{"formula": "SnGeSi₂O₈", "sg": "Cmmm", "xc": "PBEsol", "remark": "doubtful: it includes the strain energy of another functional's geometry", "formation energy from the elements [eV atom⁻¹]": -2.21}
{"formula": "Hg₇S₆Se", "sg": "Imm2", "xc": "LAK", "theoretical bandgap [eV]": 0.00}
{"formula": "ScGaO3", "sg": "C2/m", "xc": "HSEsol", "theoretical bandgap [eV]": 4.98}
{"formula": "HfZrS₂Se₂", "sg": "Pm", "case": "+0.8% uniaxial strain along [010]", "xc": "PET-OMat-S+D3(BJ) (machine-learned potential)", "E_strained − E_unstrained [meV atom⁻¹]": 0.526, "applied uniaxial stress (σ > 0 for tension) [GPa]": 0.910}